Simulation summary

At the r²SCAN+rVV10 level, Fe_5 on clean Si(100)-p(2×2) with buckled dimers (most stable flat-lying geometry) (remark: an atom lies within the surface; the flat form isn't level) shows a d_min(Fe-Fe) in the cluster of 2.37 angstrom, a minimum distance to surface Si atoms of 2.20 angstrom, a total Bader charge of the cluster of 0.84 e, a Hirshfeld-partitioned net spin moment on the supported cluster of 12.3 μ_B and a cluster–support adhesion energy, E_adh (gas-phase cluster fixed in the adsorbed geometry as reference, positive for binding) of 12.16 eV.